{"compound": "MgNiZrO4", "space_group": "P1", "method": "r²SCAN+U", "density ρ [g cm⁻³]": 5.13, "energy relative to competing phases [meV atom⁻¹]": 96}
{"compound": "Cu2TiO4", "space_group": "C2/c", "method": "r²SCAN", "density ρ [g cm⁻³]": 5.11, "energy relative to competing phases [meV atom⁻¹]": 51, "crystal binding energy relative to isolated atoms [eV per atom]": 5.22}
{"compound": "LaYNiS5", "space_group": "P21/m", "method": "r²SCAN+rVV10", "density ρ [g cm⁻³]": 4.55, "energy relative to competing phases [meV atom⁻¹]": 193, "crystal binding energy relative to isolated atoms [eV per atom]": 5.15}
{"compound": "CrNb5O4", "space_group": "P4/mmm", "method": "r²SCAN", "density ρ [g cm⁻³]": 7.37, "energy relative to competing phases [meV atom⁻¹]": 153, "crystal binding energy relative to isolated atoms [eV per atom]": 6.32, "Fermi-level density of states [per eV per atom]": 0.44}
{"compound": "HfZnP", "space_group": "Pm", "method": "r²SCAN+rVV10", "density ρ [g cm⁻³]": 9.09, "energy relative to competing phases [meV atom⁻¹]": 56, "crystal binding energy relative to isolated atoms [eV per atom]": 4.89, "Fermi-level density of states [per eV per atom]": 0.26}
{"compound": "Y2Ni2S5", "space_group": "Cmc21", "method": "r²SCAN+rVV10", "density ρ [g cm⁻³]": 4.73, "energy relative to competing phases [meV atom⁻¹]": 75, "crystal binding energy relative to isolated atoms [eV per atom]": 5.26}
{"compound": "Co2NbMoS6", "space_group": "P3m1", "method": "r²SCAN+rVV10", "density ρ [g cm⁻³]": 5.06, "energy relative to competing phases [meV atom⁻¹]": 51, "crystal binding energy relative to isolated atoms [eV per atom]": 4.98, "Fermi-level density of states [per eV per atom]": 0.16}
{"compound": "KFe2P4", "space_group": "I4/mmm", "method": "r²SCAN", "density ρ [g cm⁻³]": 3.87, "energy relative to competing phases [meV atom⁻¹]": 162, "crystal binding energy relative to isolated atoms [eV per atom]": 3.72, "Fermi-level density of states [per eV per atom]": 0.40}
{"compound": "ZrNbMoN5", "space_group": "Pnma", "method": "r²SCAN", "density ρ [g cm⁻³]": 5.49, "energy relative to competing phases [meV atom⁻¹]": 54, "crystal binding energy relative to isolated atoms [eV per atom]": 6.21}
{"compound": "In2NbO3", "space_group": "P-3", "method": "r²SCAN", "density ρ [g cm⁻³]": 5.87, "energy relative to competing phases [meV atom⁻¹]": 104, "crystal binding energy relative to isolated atoms [eV per atom]": 5.15, "Fermi-level density of states [per eV per atom]": 0.27}
{"compound": "KLiMn5Cu2As5", "space_group": "P4/nmm", "method": "r²SCAN", "density ρ [g cm⁻³]": 5.11, "energy relative to competing phases [meV atom⁻¹]": 41, "crystal binding energy relative to isolated atoms [eV per atom]": 3.37, "Fermi-level density of states [per eV per atom]": 0.29}
{"compound": "Cs4Mn3(AsF6)F9", "space_group": "P21/m", "method": "r²SCAN+U", "density ρ [g cm⁻³]": 4.16, "energy relative to competing phases [meV atom⁻¹]": 48}
{"compound": "Sr3ZrSe5", "space_group": "Fmmm", "method": "r²SCAN", "density ρ [g cm⁻³]": 4.34, "energy relative to competing phases [meV atom⁻¹]": 36, "crystal binding energy relative to isolated atoms [eV per atom]": 4.71}
{"compound": "NaWN2", "space_group": "P63/mmc", "method": "r²SCAN", "density ρ [g cm⁻³]": 8.79, "energy relative to competing phases [meV atom⁻¹]": 59, "Fermi-level density of states [per eV per atom]": 0.37}
{"compound": "Ag3ScGeO5", "space_group": "P-1", "method": "r²SCAN", "density ρ [g cm⁻³]": 6.24, "energy relative to competing phases [meV atom⁻¹]": 20, "crystal binding energy relative to isolated atoms [eV per atom]": 4.65}
{"compound": "SrNb2O5", "space_group": "Pmmm", "method": "r²SCAN", "density ρ [g cm⁻³]": 5.60, "energy relative to competing phases [meV atom⁻¹]": 227, "crystal binding energy relative to isolated atoms [eV per atom]": 6.41, "Fermi-level density of states [per eV per atom]": 0.23}
{"compound": "BeSnAsP", "space_group": "Cc", "method": "r²SCAN", "density ρ [g cm⁻³]": 4.61, "energy relative to competing phases [meV atom⁻¹]": 5, "crystal binding energy relative to isolated atoms [eV per atom]": 3.60}
{"compound": "Nb4GaC2", "space_group": "Cmcm", "method": "r²SCAN", "density ρ [g cm⁻³]": 7.91, "energy relative to competing phases [meV atom⁻¹]": 26, "crystal binding energy relative to isolated atoms [eV per atom]": 6.85, "Fermi-level density of states [per eV per atom]": 0.42}
{"compound": "GeMoO5", "space_group": "P-1", "method": "r²SCAN+rVV10", "density ρ [g cm⁻³]": 5.54, "energy relative to competing phases [meV atom⁻¹]": 35, "crystal binding energy relative to isolated atoms [eV per atom]": 5.45}
{"compound": "LiPdH3", "space_group": "Pm-3m", "method": "r²SCAN", "density ρ [g cm⁻³]": 4.58, "energy relative to competing phases [meV atom⁻¹]": 11, "crystal binding energy relative to isolated atoms [eV per atom]": 2.84, "Fermi-level density of states [per eV per atom]": 0.11}
{"compound": "ErFe3N4", "space_group": "P4/mmm", "method": "r²SCAN", "density ρ [g cm⁻³]": 6.92, "energy relative to competing phases [meV atom⁻¹]": 170, "Fermi-level density of states [per eV per atom]": 0.12}
{"compound": "PdTaBO6", "space_group": "C2/c", "method": "r²SCAN", "density ρ [g cm⁻³]": 7.31, "energy relative to competing phases [meV atom⁻¹]": 64, "crystal binding energy relative to isolated atoms [eV per atom]": 5.96}
{"compound": "SrMgFe2", "space_group": "Immm", "method": "r²SCAN", "density ρ [g cm⁻³]": 3.61, "energy relative to competing phases [meV atom⁻¹]": 214, "crystal binding energy relative to isolated atoms [eV per atom]": 3.04, "Fermi-level density of states [per eV per atom]": 0.68}
{"compound": "PdTiO2", "space_group": "Pmm2", "method": "r²SCAN+U", "density ρ [g cm⁻³]": 6.13, "energy relative to competing phases [meV atom⁻¹]": 187}